Compound  System  Method  Zero-point energy [eV]
gaseous Ni(CO)2(NCMe)⁺  doublet, rearranged, cation of: (acetonitrile)dicarbonylnickel  ωB97X-D3(BJ)  1.703
gaseous Mo(NCMe)2⁺  sextet, rearranged, cation of: bis(acetonitrile)molybdenum  ωB97X-D3(BJ)  2.564
gaseous W(CO)5(PH3)⁻  doublet, in loosely held pieces, anion of: pentacarbonyl(phosphine)tungsten  ωB97X-D3(BJ)  1.765
gaseous V(NtBu)F3⁻  doublet, anion of: (tert-butylimido)trifluorovanadium  ωB97X-D3(BJ)  3.599
gaseous Y(NEtMe)2(OH)  name: bis(ethylmethylamido)(hydroxo)yttrium  ωB97X-D3(BJ)  6.305
gaseous VEt4⁻  triplet, anion of: tetraethylvanadium  ωB97X-D3(BJ)  6.861
gaseous Co(CF3)(CO)3⁻  doublet, anion of: tricarbonyl(trifluoromethyl)cobalt  ωB97X-D3(BJ)  0.981
gaseous CoCp(PMe3)⁺  quartet, cation of: (cyclopentadienyl)(trimethylphosphine)cobalt  ωB97X-D3(BJ)  5.458
gaseous Sn(Me-amd)2  name: bis(N,N'-dimethylacetamidinato)tin  ωB97X-D3(BJ)  7.155
gaseous La(NHMe)3⁻  doublet, anion of: tris(methylamido)lanthanum  ωB97X-D3(BJ)  4.256
gaseous WF5(NiPr2)⁻  doublet, anion of: (diisopropylamido)pentafluorotungsten  ωB97X-D3(BJ)  5.640
gaseous LaCl2(NEt2)  name: dichloro(diethylamido)lanthanum  ωB97X-D3(BJ)  3.820
gaseous InCl2(iPr-amd)  name: dichloro(N,N'-diisopropylacetamidinato)indium  ωB97X-D3(BJ)  6.757
gaseous SiCl3(hfac)  name: trichloro(hexafluoroacetylacetonato)silane  ωB97X-D3(BJ)  2.019
gaseous WHEt5  name: pentaethylhydridotungsten  ωB97X-D3(BJ)  9.181
gaseous ZrCl3(hfac)  name: trichloro(hexafluoroacetylacetonato)zirconium  ωB97X-D3(BJ)  1.955
gaseous Sc(NH2)(OiPr)2⁻  doublet, anion of: amidodiisopropoxoscandium  ωB97X-D3(BJ)  5.946
gaseous MoCl5(NiPr2)⁻  doublet, anion of: pentachloro(diisopropylamido)molybdenum  ωB97X-D3(BJ)  5.565
gaseous PdCl2(tmeda)⁻  doublet, anion of: dichloro(tetramethylethylenediamine)palladium  ωB97X-D3(BJ)  6.212
gaseous NbO(OH)(OiPr)2⁻  doublet, anion of: hydroxodiisopropoxooxoniobium  ωB97X-D3(BJ)  5.745
gaseous Mg(OH)(hfac)  name: (hexafluoroacetylacetonato)(hydroxo)magnesium  ωB97X-D3(BJ)  2.197
gaseous Hf(OMe)4(SMe2)⁺  doublet, cation of: (dimethyl sulfide)tetramethoxohafnium  ωB97X-D3(BJ)  6.665
gaseous LaCp2(SiH3)  name: bis(cyclopentadienyl)(silyl)lanthanum  ωB97X-D3(BJ)  5.223
gaseous WOCl4(thf)  name: tetrachlorooxo(tetrahydrofuran)tungsten  ωB97X-D3(BJ)  3.526